DFT results

* gallium arsenide [No. 216], ordered alloy formed by replacing 1 out of every 8 As atoms with S, Ga₈As₇S (F-43m), uncharged cell, stretched in the [111] direction with all other strains free to relax: RPBE σ_true at 1% tensile strain 0.79 GPa, σ_true at 2.5% tensile strain 2.02 GPa, σ_true at 5% tensile strain 3.90 GPa, σ_true at 7.5% tensile strain 5.53 GPa, σ_true at 8.8% tensile strain 6.10 GPa, σ_true at 10% tensile strain 6.51 GPa
* a free-standing (001) film of 6 cation layers cut from monoclinic (P21/c) ZrO2, at +3% biaxial strain, bare: HSE06 on r²SCAN+rVV10 geometries (remark: not checked against measurements; the k-mesh can miss a band edge) electron affinity E_vac − E_C (bulk E_C, avg. of both faces) 2.97 eV
* Al(111)/w-AlN(0001)/Al(111) capacitor in short circuit, 10-cation-layer monodomain film, abrupt interfaces, face-centered cubic aluminum strained to match, polarization pointing from the first layer to the last: r²SCAN+rVV10 (remark: not checked against measurements; an electrode reconstructed) cation ⟨q_Bader⟩ in cation layer 1 2.40 e, cation ⟨q_Bader⟩ in cation layer 2 2.40 e, cation ⟨q_Bader⟩ in cation layer 3 2.40 e, cation ⟨q_Bader⟩ in cation layer 4 2.40 e, cation ⟨q_Bader⟩ in cation layer 5 2.40 e, cation ⟨q_Bader⟩ in cation layer 6 2.40 e
* 4H-silicon carbide, Re_C, at the 2a Wyckoff position with 4 Si nearest neighbours, average distance 1.89 Å: r²SCAN (remark: the spin is unsure) number of unpaired spins in charge state +3 0.0, number of unpaired spins in charge state +2 1, number of unpaired spins in charge state +1 2, number of unpaired spins in charge state 0 1, number of unpaired spins in charge state -1 0.0, Re site-projected magnetic moment inside the PAW augmentation sphere, defect charge +2 0.60 Bohr magnetons